Computed values

We ran DFT-r2SCAN on copper hydrogen phosphate (CuHPO₄) (R3̄, No. 148) (absolute temperature 300 K) and found that its lattice contribution to the thermal conductivity is 3.2 W/m·K, its isotopically pure lattice thermal conductivity is 3.2 W/m·K, its lattice thermal diffusivity is 1.5 mm²/s and its anharmonic linewidth/frequency (heat-capacity-weighted, %) is 1.7.
We ran r²SCAN+U on serrabrancaite (MnPO₄·H₂O) (absolute temperature 300 K) and found that its lattice contribution to the thermal conductivity is 8.0 W/m·K, its isotopically pure lattice thermal conductivity is 8.0 W/m·K, its lattice thermal conductivity at a grain size of 100 nm is 6.1 W/m·K, its lattice thermal diffusivity is 3.4 mm²/s and its anharmonic linewidth/frequency (heat-capacity-weighted, %) is 1.6.